Calculated properties

A defect pair of a substitutional Sn impurity at the Hf site and a substitutional Ta impurity at the Hf site in baddeleyite-type HfO2 (charge 0, spin 1/2, about C1 symmetry, nucleus: Hf with 7 O at 2.05 to 2.24 Å, 3.96 Å from the atom with the most spin) was studied in DFT-HSE06 (remark: hardly checked against measurements for such a metal; this charge is never the stable one; the isotropic part lacks core polarization), where its ¹⁷⁷Hf Fermi contact hyperfine interaction equals 7.14 MHz and its dipolar ¹⁷⁷Hf hyperfine coupling constant T (A∥ = a_iso + 2T) equals 0.72 MHz.